Calculated properties

We ran r2SCAN on the (311) surface of C54 TiSi2 (Fddd) and found that its surface energy is 1.82 J/m2.

When the (121) surface of CdAl2SiAs4 (I-4) is calculated with r2SCAN+rVV10, the surface energy is 0.89 J/m2.

We ran r2SCAN on the (112) face of intermetallic Mn₅Ga₂Al (I4/mmm) and found that its surface energy is 1.57 J/m2.

When the (132̄) face of niobium molybdenum carbide Nb₇Mo₂C₈ (C2/m) is calculated with r2SCAN, the surface energy is 1.59 J/m2.